1. NaScS₂ in No. 194: DFT (PBEsol) unit-cell edge length a 3.714 angstrom, unit cell dimension c 13.30 angstrom, ρ_calc 2.761 g cm⁻³, average distance from each atom to its closest neighbor 2.647 angstrom
2. RbKAgAs in P21/m: hybrid DFT (HSE06) ρ_calc 3.978 g cm⁻³, average distance from each atom to its closest neighbor 3.014 angstrom, unit-cell edge length a 6.422 angstrom, lattice parameter b 6.174 angstrom, unit cell dimension c 6.680 angstrom, conventional unit cell angle β 104.4 deg